Calculated properties

| Formula | Case | Theory | Remark | Result |
|---|---|---|---|---|
| In-Ga-Zn oxide (amorphous, 1:1:4 metal atomic ratio) | Zn atom (bonded to 4 O; 3.77 Å from the defect) at an O vacancy holding one H (charge +1; as H on metal; the missing O was bonded to 4 Zn; nearest metals Zn at 1.9 Å, Zn at 2.1 Å, Zn at 2.4 Å, Zn at 2.8 Å and Zn at 2.9 Å) | LAK on r²SCAN geometries | such values missed their lab check; a learned potential made the glass | ⁶⁷Zn C_Q 21.7 MHz |
| InGaZnO$_4$ in the amorphous phase | Zn atom (neighbours O at 1.98, 2.00 and 2.01 Å; H at 1.65 Å; nearest metal Zn at 2.66 Å; 1.65 Å from the defect) at an O vacancy holding one H (charge +1; as H on metal; the missing O was bonded to 1 Ga and 3 Zn; nearest metals Zn at 1.8 Å, Zn at 1.9 Å, Zn at 2.6 Å, Ga at 3.0 Å and In at 3.4 Å) | r2SCAN | such values missed their lab check; a learned potential made the glass | ⁶⁷Zn C_Q -13.7 MHz; η$_Q$ 0.39 |
| amorphous In-Ga-Zn oxide (In:Ga:Zn = 1:1:2) | Zn atom (bonded to 4 O at 1.91 to 2.03 Å), defect-free, quenched sample 5 | LAK on r²SCAN geometries | such values missed their lab check; a learned potential made the glass | ⁶⁷Zn C_Q 18.1 MHz |
| In-Ga-Zn oxide (amorphous, 1:3:6 metal atomic ratio) | Zn atom (bonded to 4 O; 3.50 Å from the defect) at an O vacancy (charge +2; the missing O was bonded to 1 Ga and 3 Zn; nearest metals Zn at 1.9 Å, Zn at 2.4 Å, Ga at 2.8 Å, Zn at 3.0 Å and Zn at 3.1 Å) | HSE06 on r²SCAN geometries | such values missed their lab check; a learned potential made the glass | ⁶⁷Zn C_Q 46.4 MHz |
| a-GaZnO (Ga:Zn = 1:5) | Zn atom (bonded to 4 O; 3.05 Å from the defect) at interstitial H (charge +1; as a hydroxyl; nearest metals Zn at 2.4 Å, Zn at 2.5 Å, Zn at 2.5 Å, Zn at 2.6 Å and Zn at 2.6 Å) | HSE06 on r²SCAN geometries | such values missed their lab check; a learned potential made the glass | ⁶⁷Zn C_Q -19.2 MHz |
| a-InZnO (In:Zn = 1:3) | Zn atom (bonded to 4 O; 2.60 Å from the defect) at interstitial H (charge -1; as a hydroxyl; nearest metals Zn at 2.4 Å, Zn at 2.5 Å, Zn at 2.6 Å, Zn at 2.6 Å and Zn at 2.7 Å) | LAK on r²SCAN geometries | such values missed their lab check; a learned potential made the glass; it may ionize in a larger cell; metals trap two of the electrons, and in HSE06 such forms are almost never as stable as charge +1 | ⁶⁷Zn C_Q 22.2 MHz |
| a-InZnO (In:Zn = 1:1) | Zn atom (bonded to 4 O; 2.09 Å from the defect) at an O vacancy holding one H (charge +1; as H on metal; the missing O was bonded to 2 In and 1 Zn; nearest metals In at 2.0 Å, Zn at 2.1 Å, In at 2.2 Å, In at 3.1 Å and Zn at 3.7 Å) | r2SCAN | such values missed their lab check; a learned potential made the glass | ⁶⁷Zn C_Q -23.5 MHz; η$_Q$ 0.61 |
| In-Ga-Zn oxide (amorphous, 5:1:3 metal atomic ratio) | Zn atom (bonded to 4 O; 3.27 Å from the defect) at an O vacancy (charge 0; the missing O was bonded to 2 In and 1 Zn; nearest metals In at 1.4 Å, In at 2.1 Å, Zn at 2.2 Å, In at 3.2 Å and Zn at 3.3 Å) | r2SCAN | such values missed their lab check; a learned potential made the glass | ⁶⁷Zn C_Q -18.2 MHz; η$_Q$ 0.78 |
| In-Ga-Zn oxide (amorphous, 2:1:1 metal atomic ratio) | Zn atom (bonded to 4 O; 3.16 Å from the defect) at an O vacancy (charge +2; the missing O was bonded to 2 In and 1 Zn; nearest metals In at 2.2 Å, Zn at 2.4 Å, In at 2.4 Å, In at 3.1 Å and Zn at 3.2 Å) | LAK on r²SCAN geometries | such values missed their lab check; a learned potential made the glass | ⁶⁷Zn C_Q 49.2 MHz |
| a-InZnO (In:Zn = 1:5) | Zn atom (bonded to 3 O; to 4 O without the defect; 2.83 Å from the defect) at an O vacancy holding two H (charge +2; as one H on metal and a hydroxyl; the missing O was bonded to 1 In and 3 Zn; nearest metals Zn at 1.9 Å, Zn at 2.2 Å, In at 2.3 Å, Zn at 2.8 Å and Zn at 3.1 Å) | r2SCAN | such values missed their lab check; a learned potential made the glass | ⁶⁷Zn C_Q 45.9 MHz; η$_Q$ 0.51 |